{"formula": "Cs₂Li₂SSe", "sg": "P4mm", "xc": "r2SCAN", "remark": "doubtful", "m_e* [m_0]": 0.66}
{"formula": "Hf₃Si₄C₇", "sg": "R3m", "xc": "PBEsol", "remark": "doubtful", "m_e* [m_0]": 0.58}
{"formula": "lutetium gold oxide (LuAuO₂)", "sg": "P6₃/mmc", "xc": "N12", "m_e* [m_0]": 0.64}
{"formula": "Cs₂TaOBr₅", "sg": "I4mm", "xc": "TM", "m_e* [m_0]": 1.21}
{"formula": "Zr-Au-Ga compound ZrAuGa", "sg": "F4̄3m", "xc": "PBEsol", "m_e* [m_0]": 0.36}
{"formula": "magnesium vanadium bromide (MgV₂Br₆)", "sg": "C2/m", "xc": "rVV10", "remark": "not the ground state", "m_e* [m_0]": 1.41}
{"formula": "Sr2TlTaO6", "sg": "Fm-3m", "xc": "PBEsol", "remark": "doubtful", "m_e* [m_0]": 0.36}
{"formula": "cadmium mercury zinc selenide (CdHg₂Zn₂Se₅)", "sg": "R3m", "xc": "HSE06", "m_e* [m_0]": 0.07}